Simulation summary

[HSE06] Ba2ZnO3(010) surface in C2/c, #15, top layer a half layer of Zn4O2, then Ba2O3, from the bulk band edges: CBM depth below vacuum = 0.48 eV
[r2SCAN+rVV10] BN in P63/mmc, (0001) surface, ending in BN over BN, from the bulk band edges: CBM depth below vacuum = 1.71 eV; vs observed: BN (cubic, F-43m): electron affinity -0.3 eV
[HSE06] AgBS2(103) surface in I-42d, #122, top layer S, then B, from the bulk band edges: CBM depth below vacuum = 3.66 eV
[r2SCAN] Ba3Y2WO9(01-11) surface in P-3m1, #164, top layer O, then Ba, from the bulk band edges: CBM depth below vacuum = 1.42 eV